[r2SCAN] interstitial H in amorphous InGaZnO4 of low density (5.24 g/cm³), 168-atom sample no. 7, Fermi level at the conduction band minimum, against ½H2 (remark: a learned potential made the glass; not checked against measurements): min. E_f over sites (charge state +1) = -1.20 eV, formation energy at the most stable site in charge state -1 (hydride only at charge -1) = 0.63 eV